AgGaSe2 (P-4m2)
functional: WC
remark: doubtful: it includes the strain energy of another functional's geometry
relative total energy (I$\bar{4}$2d phase taken as zero): 32.30 meV/atom